Formula & Symmetry & Theory & Mean interband ε″ (800–2500 nm) \\
\hline
SmCr2Si2 & I4/mmm & DFT (r2SCAN) & 19 \\
HfZrNi4Ga2 & P-6m2, no. 187 & DFT (r2SCAN) & 23 \\
Hf2Rh5AlB2 & P4/mbm & DFT (r2SCAN) & 22 \\
Ca2RuPdSn4 & Amm2 & DFT (r2SCAN) & 29 \\
Li2Pd3P & R-3m, no. 166 & DFT (r2SCAN) & 21 \\
Ti5Al2C2N & R-3m, no. 166 & DFT (r2SCAN) & 27 \\
Li2BaZn2Si2 & R-3m, no. 166 & DFT (r2SCAN) & 10 \\
Ba2Mg4Ga3Al & P-4m2, no. 115 & DFT (r2SCAN) & 26 \\